{"compound": "TiSnSe2S2", "system": "2D slab", "method": "GGA-PBE", "formation enthalpy [eV per atom]": -0.71}
{"compound": "L11 PtAg", "space_group": "R-3m", "method": "GGA-PBE", "remark": "doubtful: it includes the strain energy of another functional's geometry", "formation enthalpy [eV per atom]": -0.02}
{"compound": "RuCo4", "space_group": "C2/m", "method": "PET-OMat-S (machine-learned potential)", "formation enthalpy [eV per atom]": 0.12}
{"compound": "K2ReI3Cl3", "space_group": "Fmm2", "method": "r²SCAN", "remark": "doubtful: it includes the strain energy of another functional's geometry", "formation enthalpy [eV per atom]": -1.22}
{"compound": "PbSi2N4", "space_group": "R3m", "method": "PET-MAD-S 1.6 (machine-learned potential)", "formation enthalpy [eV per atom]": -0.18}
{"compound": "InGa4Al3Sb4As4", "space_group": "Pm", "method": "PET-OMat-S (machine-learned potential)", "formation enthalpy [eV per atom]": -0.22}
{"compound": "Al4Sb3As", "space_group": "P-43m", "method": "revPBE+D3(BJ)", "remark": "doubtful: it includes the strain energy of another functional's geometry", "formation enthalpy [eV per atom]": -0.08}
{"compound": "ZrSn3Se3S5", "space_group": "P1", "method": "r²SCAN", "remark": "doubtful: it includes the strain energy of another functional's geometry", "formation enthalpy [eV per atom]": -0.72}
{"compound": "GaAl5", "space_group": "C2/m", "method": "r²SCAN", "remark": "doubtful: it includes the strain energy of another functional's geometry", "formation enthalpy [eV per atom]": 0.03}
{"compound": "BeGeAsP", "space_group": "I2_12_12_1", "method": "PET-MAD-S 1.6 (machine-learned potential)", "formation enthalpy [eV per atom]": -0.28}
{"compound": "HgZnSSe", "space_group": "P3m1", "method": "MACE-MPA-0 (machine-learned potential)", "formation enthalpy [eV per atom]": -0.43}
{"compound": "W3Se5S", "system": "2D slab", "method": "DFT-LDA", "remark": "doubtful: it includes the strain energy of another functional's geometry", "formation enthalpy [eV per atom]": -0.64}